crystal & symmetry & system & theory & remark & result & measured \\
\hline
Hf₂Zr₃C₂N₃ & #139 & (110) surface plane, 4.6 Å film & HSE06 & - & computed electronic band gap 0.00 eV & - \\
Ta2WSnS8 & P1 & Se substituting for S (site 4 of 8), 1 in 16 & LDA & doubtful: it includes the strain energy of another functional's geometry & energy of substitution 0.47 eV & - \\
Ni₃CuSn₃ & #8 & (010) surface plane, 8.1 Å film & r2SCAN & - & E_surf 1.13 J/m2 & - \\
TaMo₅ & #164 & - & HSEsol+SOC & - & computed electronic band gap 0.00 eV & - \\
V3Al & Pm-3n & Nb substituting for Al, 1 in 8 & PET-MAD-S 1.6 (machine-learned potential) & - & energy of substitution 1.25 eV & - \\
Sc4HfNi5 & P4/mmm & - & PBEsol & - & density of states within about 0.4 eV of the Fermi energy 0.748 states/eV per atom & - \\
Ba₄MgIn & #123 & (110) surface plane, 9.0 Å film & HSE06 & - & work function Φ 2.60 eV & - \\
monoclinic ZrO2 & P21/c & (001) surface, 10.4 Å film & SevenNet-l3i5 (machine-learned potential) & - & E_surf 1.20 J/m2 & ZrO2 (monoclinic, P21/c): mean surface energy 3.4 J/m² (surface enthalpy, anhydrous surface, averaged over facets, calorimetry on nanoparticles) \\
B20 osmium monosilicide & - & - & r2SCAN & - & photon energy at which the absorption coefficient reaches 10 μm⁻¹ 1.192 eV; optical reflectivity at a wavelength of 589 nm 47.24 %; refractive index at 589 nm 4.880; absorption index k at 193 nm 2.272 & - \\
V₆WSi & #200 & point defect Hf_{V}, 1 in 24 & HSE06 & - & density of states within about 0.4 eV of the Fermi energy 0.611 states/eV per atom & - \\
B₄PAsSb₂ & #160 & - & PET-MAD-S 1.6 (machine-learned potential) & - & cell volume per atom 15.3 A^3/atom & - \\
RbNaZnS2 & C2/c & Cu substituting for Zn, 1 in 6 & DSH & - & computed HOMO-LUMO gap 4.471 eV; net magnetic moment of the simulation cell (spin only) 1 μ_B; largest local magnetic moment (spin contribution) 0.866 μ_B & - \\
Al₇P₅As₂ & #160 & point defect Alᵢ[0], 56-atom cell, from the pure elements & r2SCAN & doubtful & ΔEf 4.15 eV & - \\
NiO2 & R-3m & sheet, 1 layer & LDA & - & hole effective mass mh* harmonically averaged over directions 4.261 m_e & - \\
diphosphorus trisulfide (P₂S₃) & #31 & atomically thin sheet, 3 layers & HSE06+D3 & - & computed electronic band gap 3.42 eV & - \\
Zn2SiO4-V & Imma & As substituting for Zn (site 2 of 3), 1 in 8 & LDA & doubtful: it includes the strain energy of another functional's geometry & energy of substitution 4.08 eV & - \\
CoPt₂Cu & #160 & (112̄0) surface plane, 5.3 Å film & PBEsol & - & E_surf 2.26 J/m2 & - \\
Sc2VC2 & C2/c & - & WC & - & E_form -0.64 eV per atom & - \\
hP12-tungsten diboride & - & point defect Al_{B} (site 2 of 3), 1 in 32 & r2SCAN+D3(BJ)-ATM & - & density of states within about 0.4 eV of the Fermi energy 0.262 states/eV per atom & - \\
W2Se3Te & Pm & sheet, 1 layer & rev-vdW-DF2 & - & E_form -0.30 eV per atom & - \\
InTeS₂ & #166 & (112̄0) surface plane, 13.2 Å film & r2SCAN+D3(BJ) & - & work function Φ 4.73 eV & - \\
Cu₅In & #65 & point defect Zn_{Cu} (site 1 of 3), 1 in 30 & r2SCAN & - & density of states within about 0.4 eV of the Fermi energy 0.293 states/eV per atom & - \\
Sb₄Te₃ & #166 & point defect Nb_{Sb} (6-fold site), 1 in 28 & CAM-B3LYP & - & largest local magnetic moment (spin contribution) 2.076 μ_B & - \\
Sn₂CN₂O & #56 & point defect Cl_{O}, 1 in 8 & HSE06 & - & computed largest Eg near the Fermi energy 1.036 eV; computed HOMO-LUMO gap 1.036 eV; net magnetic moment of the simulation cell (spin only) 1 μ_B; largest local magnetic moment (spin contribution) 0.073 μ_B & - \\
ordered CdS₀.₇₅Se₀.₂₅ & #160 & point defect In_{Cd} (site 1 of 8), 1 in 24 & r2SCAN & - & a-axis length 4.212 Å; doped-site bond distance d_avg, averaged over the 4 nearest neighbours 2.543 Å; change in cell volume per atom 0.737 % & - \\
Ti₃S₅Te & #156 & - & HSE06+D3(BJ) & - & density of states within about 0.4 eV of the Fermi energy 0.256 states/eV per atom & - \\
WPd₄Au & #47 & (110) surface plane, 4.5 Å film & HSE12 & doubtful: it includes the strain energy of another functional's geometry & E_surf 1.42 J/m2 & - \\
Cs₂SnBr₄I₂ & #139 & - & HSE06 & - & a-axis length 8.173 Å; cell length c 11.23 Å; volumetric mass density 4.241 g/cm3; ⟨dNN⟩ 2.991 Å; smallest interatomic separation 2.634 Å & - \\
In₄SnSe₈ & #160 & point defect P_{Se} (next to 3 In), 1 in 16 & MACE-MPA-0 (machine-learned potential) & - & energy of substitution 1.65 eV & - \\
ordered Mg₀.₃₇₅Cd₀.₂₅Zn₀.₃₇₅Se & #6 & point defect P_{Se} (site 7 of 8), 1 in 16 & HSE06 & - & computed largest Eg near the Fermi energy 1.543 eV; computed HOMO-LUMO gap 0.000 eV; net magnetic moment of the simulation cell (spin only) 1 μ_B; largest local magnetic moment (spin contribution) 0.288 μ_B & - \\
LaY₂InO & #123 & - & r2SCAN+D3(BJ)-ATM & - & density of states within about 0.4 eV of the Fermi energy 0.648 states/eV per atom & - \\
Mn₂Pd₃AgAu₅ & #8 & - & PBEsol & - & density of states within about 0.4 eV of the Fermi energy 0.387 states/eV per atom; spin polarisation of the electronic states near the Fermi level -24.05 %; largest local magnetic moment (spin contribution) 4.020 μ_B; mixing energy relative to Mn₂Pd₃Au₆ and Mn₂Pd₃Ag₆ in the C2/m structure -12.80 meV atom⁻¹ & - \\